Computed values

We ran vdW-DF2 on CpH adsorbed on bare Ru(0001) (associative (non-dissociative) adsorption at 0.99 nm⁻²) and found that its shortest C-Ru bond length between adsorbate and surface is 2.31 Å.